Calculated properties

Calculations on tetragonal PdB2O4 (#122) with DFT-r2SCAN yield an average electron effective mass of 1.30 m0.